Computed values

LiBAs (P-3m1, no. 164) by r2SCAN meta-GGA -> shear modulus G 42 GPa, E-modulus 96 GPa
Ti4Zn2N (Fd-3m) by r2SCAN meta-GGA -> shear modulus G 72 GPa, E-modulus 186 GPa
Rb$_2$LiCu$_5$Se$_6$ (P-4m2, no. 115) by r2SCAN meta-GGA -> shear modulus G 10 GPa, E-modulus 27 GPa
GeIrSe (Pca21) by r²SCAN+rVV10 -> shear modulus G 25 GPa, E-modulus 72 GPa